Computed values

When a Cu-for-Co substitution (Cu_Co) (3-fold site) in Co21Mn2B6 (space group Fm-3m) (1 in 21) is calculated with PET-OMat-S (machine-learned potential), the substitution energy E_sub is 0.62 eV.
When a Sb-for-Pb substitution (Sb_Pb) (site 2 of 4) in SnPb4Se4Te (space group Cm) (1 in 12) is calculated with PET-OMat-S (machine-learned potential), the substitution energy E_sub is 1.04 eV.
We ran r2SCAN+SOC on a Sn-for-Pb substitution (Sn_Pb) in lead(IV) oxide (PbO2) (space group Pnma) (1 in 8) (remark: doubtful: it includes the strain energy of another functional's geometry) and found that its substitution energy E_sub is -2.50 eV.
We ran DFT-PBEsol on a Ge-for-In substitution (Ge_In) in ordered In0.5Al0.5P (space group I-42d) (1 in 8) and found that its substitution energy E_sub is 1.08 eV.
When a Cu-for-Si substitution (Cu_Si) in ordered LaNiGe0.5Si0.5 (space group P4mm) (1 in 4) is calculated with DFT-PBEsol, the substitution energy E_sub is 1.75 eV.
We ran DFT-HSE06 on a Nb-for-Zr substitution (Nb_Zr) in Co3Zr2Si4 (space group P21/c) (1 in 8) and found that its substitution energy E_sub is 0.60 eV.
When a Si-for-Ga substitution (Si_Ga) in Ga2AuSe4 (space group P-42m) (1 in 8) is calculated with PET-OMat-S (machine-learned potential), the substitution energy E_sub is 0.15 eV.
When a Rb-for-Ba substitution (Rb_Ba) in MnBa2O4 (space group I4/mmm) (1 in 10) is calculated with DFT-PBEsol (remark: not the ground state), the substitution energy E_sub is 3.72 eV.